formula, space group, system, method, result
Hf3Nb3Al2C4, "P3m1, trigonal", at 2 GPa, SevenNet-0 (machine-learned potential), volume per atom 14 Å3/atom
MgZnCd2O4, "Cmc21, orthorhombic", -, revPBE+D3(BJ), calculated lowest direct bandgap 0.741 eV